DFT results

Compound & Method & Remark & Migration barrier of the pair of substitutional Si and a vacancy on Cu sites (along [001]) [eV] & Migration barrier of the pair of substitutional Si and a vacancy on Cu sites (along [1-30]) [eV] & Migration barrier of the Si interstitial or interstitialcy (along [001]) [eV] & Migration barrier of the Si interstitial or interstitialcy (along [1-30]) [eV] \\
\hline
grain boundary diffusion of Si along the Σ5 (310)[001] symmetric tilt grain boundary in fcc Cu & GGA-PBEsol & the same calculation in r2SCAN missed its lab check & 0.73 & 0.99 & 0.44 & 1.02 \\